DFT results

Ti2BC, (100) film, about 9 Å thick (on the ordered crystal's own axes), with Zr for the outermost Ti; DFT (PBEsol); D(E) averaged from about 0.2 eV below to about 0.2 eV above E_F 0.379 states/eV per atom